{"formula": "ordered Cs0.2Rb0.8Br", "sg": "No. 139", "case": "(110) surface plane, 3.5 Å film", "xc": "HSE06", "electron affinity [eV]": 1.3}
{"formula": "CdAl4SbAs3Se", "sg": "No. 6", "xc": "PET-OMAD-S (machine-learned potential)", "volume [Å³/atom]": 25}
{"formula": "MgAu3Zn4", "sg": "No. 12", "xc": "r2SCAN", "shortest distance between two atoms [Å]": 2.666}
{"formula": "CdSnZn2Te4", "sg": "No. 12", "case": "(100) surface plane, 13.7 Å film", "xc": "HSE06", "computed band gap [eV]": 0.0}